Task: estimate the MGGAC result for RaSb<sub>2</sub>O<sub>6</sub> (space group P-31m).
Answer: calculated bandgap energy 4.06 eV